LaCu2Ge2 (I4/mmm), Si substituting for Ge, 10% Si by RPBE → density of states within about 0.4 eV of the Fermi energy 0.278 states/eV per atom
tetragonal Co₆MnPt (P4/mmm), Zn_Co (next to 8 Co and 4 Mn), dopant: Zn, 16.7% by DFT-PBEsol (remark: doubtful) → density of states within about 0.4 eV of the Fermi energy 1.224 states/eV per atom, degree of spin polarisation around EF -37.70 %, total spin magnetic moment of the cell 10.86 Bohr magnetons, highest spin moment of any atom 2.892 Bohr magnetons
orthorhombic ordered Zn₀.₂₅Cd₀.₇₅ (Immm) by DFT-PBEsol → density of states within about 0.4 eV of the Fermi energy 0.268 states/eV per atom, ħω_p (directional average) 7.638 eV, product of resistivity and electron mean free path, averaged over directions 11.38 10⁻¹⁶ Ω m²
orthorhombic CuO₂Sr, Ba_Sr, on 1 of 8 sublattice sites by DFT-PBE → density of states within about 0.4 eV of the Fermi energy 0.169 states/eV per atom
γ-molybdenum monocarbide by DFT-r2SCAN → density of states within about 0.4 eV of the Fermi energy 0.208 states/eV per atom
Ga4Sb3P (P-43m) by LAK → density of states within about 0.4 eV of the Fermi energy 0.015 states/eV per atom
breithauptite (nickel antimonide), Va_Ni (q = 0), calculated in a cell of 48 atoms by DFT-PBEsol → density of states within about 0.4 eV of the Fermi energy 0.622 states/eV per atom
rhombohedral CHf₂N₄Zr₃ (R-3m), Ta_Zr (site 1 of 2), dopant: Ta, 16.7% by DFT-PBEsol → density of states within about 0.4 eV of the Fermi energy 0.295 states/eV per atom
rhombohedral ordered In₀.₅Ga₀.₅Te (R-3m), Ga_Te (q = 0), calculated in a cell of 28 atoms by DFT-r2SCAN → density of states within about 0.4 eV of the Fermi energy 0.333 states/eV per atom
cubic niobium metal (Nb) (Im-3m), Ta_Nb, on 1 of 32 sublattice sites by DFT (LDA) → density of states within about 0.4 eV of the Fermi energy 1.387 states/eV per atom
orthorhombic ordered Hf₀.₂₅Ti₀.₇₅Si₂ (Amm2), In_Si (next to 2 Hf, 6 Si and 4 Ti), dopant: In, 4.17% by revPBE → density of states within about 0.4 eV of the Fermi energy 0.285 states/eV per atom
Pd5AuAl9 (P31m), middle pair by DFT-r2SCAN → density of states within about 0.4 eV of the Fermi energy 0.206 states/eV per atom, energy change ΔE on forming the pair from isolated defects 0.067 eV
C14 Cr₂Ta by DFT-PBE → density of states within about 0.4 eV of the Fermi energy 0.963 states/eV per atom
orthorhombic Ge₄NbTi (F222) by DFT-r2SCAN → density of states within about 0.4 eV of the Fermi energy 0.338 states/eV per atom
ZrTiTaN3 (P3m1) by vdW-DF-C09 → density of states within about 0.4 eV of the Fermi energy 0.376 states/eV per atom
orthorhombic AlAs₂BIn₂Sb₂ (Amm2) by DFT-PBE → density of states within about 0.4 eV of the Fermi energy 0.104 states/eV per atom
monoclinic Ge₂PbSn (Pm) by DFT-PBEsol → density of states within about 0.4 eV of the Fermi energy 0.228 states/eV per atom, highest zone-center phonon frequency of the computed cell 242.7 1/cm
cubic CN₃Zr₄ (Pm-3m) by DFT-r2SCAN (remark: doubtful) → density of states within about 0.4 eV of the Fermi energy 0.285 states/eV per atom
C14 Mg₂Y (P6₃/mmc) by DFT (LDA) → density of states within about 0.4 eV of the Fermi energy 1.122 states/eV per atom
moncheite (platinum ditelluride), Hᵢ (q = 0), calculated in a cell of 27 atoms by DFT-r2SCAN → density of states within about 0.4 eV of the Fermi energy 0.331 states/eV per atom
cubic C₃GeSi₄ (P-43m) by PBEsol+D3(BJ) (remark: doubtful) → density of states within about 0.4 eV of the Fermi energy 0.114 states/eV per atom
hexagonal tungsten mononitride (WN) (P6₃/mmc) by RPBE → density of states within about 0.4 eV of the Fermi energy 0.347 states/eV per atom
tetragonal tungsten disilicide (I4/mmm), Ga_Si, doped with 25% gallium and biaxially strained by -0.5% in the (001) plane by AM05 → density of states within about 0.4 eV of the Fermi energy 0.283 states/eV per atom
C15 Fe₂Hf (Fd-3m), Pt_Fe, on 1 of 16 sublattice sites by DFT-PBE → density of states within about 0.4 eV of the Fermi energy 0.842 states/eV per atom, degree of spin polarisation around EF -18.50 %, total spin magnetic moment of the cell 25.07 Bohr magnetons, highest spin moment of any atom 1.956 Bohr magnetons